Simulation summary

When Sr on Si's site in zinc-blende GeSi [F-43m] (ordered model, neutral, Sr relaxed off the site, like an interstitial beside a vacancy) is calculated with r²SCAN (remark: rough, as its electronic state depends on the k-points; rough, as an atom is too loosely held to be harmonic; sensitive to a small gap between the defect's levels), the smallest eigenvalue of the on-site force-constant matrix of Sr is 3.4 eV/Å², the on-site force constant of Sr along the intermediate principal axis is 6.0 eV/Å² and the on-site force constant of Sr along the stiffest direction is 10.7 eV/Å².